First-principles data

15R-ZnS by GW (G0W0 from r2SCAN) -> calculated band gap 3.58 eV [experiment: ZnS (phase not stated): band gap = 3.6 eV (bulk)]